Simulation summary

compound; symmetry; system; method; Rh nearest-neighbour distance in bulk [Å]; Lowdin charge of Rh, bulk [e]
tungsten (W); Im-3m; Rh solute substituting for W at the 71° mixed dislocation with Burgers vector 1/2⟨111⟩, b = 1/2⟨111⟩, line direction ⟨111⟩, slip plane (110), defect spacing of 8.2 Å along the line; GGA-PBEsol; 2.75; 0.24